DFT results

HSE06 on r²SCAN geometries predicts that interstitial copper at the 90° Shockley partial with an arsenic core in GaAs in F-43m (Burgers vector 1/6⟨112⟩, line along ⟨110⟩, glide plane (111), core structure: glide set, with the double-period reconstruction, one defect per 16.0 Å of line) (remark: the same calculation in r2SCAN missed its lab check in Si; includes the potential of a charged line, which depends on the cell) has an Eb to the dislocation (Eb > 0 attractive), EF at midgap, q_core = -1, q_bulk = +1 of 0.82 eV and an Eb to the dislocation (q = +1, Eb > 0 attractive) of 0.08 eV.
DFT (r2SCAN) gives perfect 60° dislocation with an interstitial O at its core, in Si in Fd-3m (Burgers vector 1/2⟨110⟩, line along ⟨110⟩, glide plane (111), core structure: glide set, with a 5/7 ring and its core atoms paired along the line, one defect per 15.4 Å of line) (remark: this method missed its lab check; the clean dislocation would itself be charged) an Eb to the dislocation (q = 0, Eb > 0 attractive) of 1.44 eV.
DFT (PBEsol) predicts that Si_Al at the 1/2⟨110⟩ edge dislocation in Al in Fm-3m (Burgers vector b = 1/2⟨110⟩, ξ = ⟨112⟩, glide on (111), linear defect density of 1 per 9.8 Å) (remark: the same calculation in r2SCAN missed its lab check) has a binding energy to the dislocation (positive = attractive) of 0.16 eV.
r²SCAN on PBEsol geometries gives Ag on Ir's site at the 1/2⟨110⟩ edge dislocation in Ir in Fm-3m (Burgers vector 1/2⟨110⟩, line along ⟨112⟩, glide plane (111), one defect per 9.4 Å of line) (remark: this method missed its lab check in other metals) a binding energy to the dislocation (positive = attractive) of 1.00 eV.
RPBE predicts that Cr_Ni at the 1/2⟨110⟩ edge dislocation in Ni in Fm-3m (Burgers vector b = 1/2⟨110⟩, ξ = ⟨112⟩, glide on (111), linear defect density of 1 per 8.7 Å) (remark: the same calculation in r2SCAN missed its lab check; the guest's moment changes sign between sites or methods) has a binding energy to the dislocation (positive = attractive) of 0.12 eV.
HSE06 on r²SCAN geometries gives Al replacing Si at an edge-type threading dislocation with an a-type Burgers vector in SiC in P6₃mc (4H polytype, b = 1/3⟨11-20⟩, line direction [0001], slip plane (1-100), lowest-energy core found, defect spacing 10.1 Å along the line) (remark: the same calculation in r2SCAN missed its lab check in Si; may not be converged with the cell's size; a better reconstructed core would probably bind less) an Eb to the dislocation (q = -1, Eb > 0 attractive) of 1.34 eV and an Eb to the dislocation (q = 0, Eb > 0 attractive) of 2.57 eV.
DFT (PBEsol) gives interstitial H at the 1/2⟨111⟩ screw dislocation in W in Im-3m (Burgers vector 1/2⟨111⟩, line along ⟨111⟩, one defect per 8.2 Å of line) (remark: the same calculation in r2SCAN missed its lab check) a binding energy to the dislocation (positive = attractive) of 0.52 eV.
RPBE on PBEsol geometries gives Al_Mo at the 1/2⟨111⟩ edge dislocation in Mo in Im-3m (Burgers vector b = 1/2⟨111⟩, ξ = ⟨112⟩, glide on (110), linear defect density of 1 per 7.7 Å) (remark: the same calculation in r2SCAN missed its lab check in other metals) a binding energy to the dislocation (positive = attractive) of 0.45 eV.
DFT (r2SCAN) predicts that Ge substituting for Ga at a mixed (a+c) threading dislocation in GaN in P6₃mc (1/3⟨11-23⟩(1-100) slip system, dislocation line along [0001], lowest-energy core configuration found, 1 defect per 10.4 Å of dislocation length) (remark: this method missed its lab check in Si; may not be converged with the cell's size) has an Eb to the dislocation (q = +1, Eb > 0 attractive) of 0.69 eV.
DFT (r2SCAN) gives Sb on Te's site at the perfect screw dislocation in CdTe in F-43m (Burgers vector 1/2⟨110⟩, line along ⟨110⟩, core structure: shuffle set, in the middle of a six-membered ring, one defect per 18.5 Å of line) (remark: this method missed its lab check in Si; the core shifts or is rebuilt, so it depends on the defects' spacing) an Eb to the dislocation (Eb > 0 attractive), EF at midgap, q_core = +1, q_bulk = -1 of 0.17 eV, an Eb to the dislocation (q = +1, Eb > 0 attractive) of 1.18 eV, an Eb to the dislocation (q = 0, Eb > 0 attractive) of 0.37 eV and an Eb to the dislocation (q = -1, Eb > 0 attractive) of 0.10 eV.
DFT (PBEsol) predicts that substitutional Hf on the Cu site at the 1/2⟨110⟩ 60° dislocation in Cu in Fm-3m (Burgers vector b = 1/2⟨110⟩, ξ = ⟨110⟩, glide on (111), linear defect density of 1 per 7.6 Å) (remark: the same calculation in r2SCAN missed its lab check) has a binding energy to the dislocation (positive = attractive) of 0.50 eV.
HSE06 on r²SCAN geometries predicts that Pt_Ge at the perfect screw dislocation in Ge in Fd-3m (Burgers vector 1/2⟨110⟩, line along ⟨110⟩, core structure: glide set, reconstructed with a double period, one defect per 16.1 Å of line) (remark: the same calculation in r2SCAN missed its lab check in Si; an electronic state is unsure) has an Eb to the dislocation (q = 0, Eb > 0 attractive) of 1.38 eV.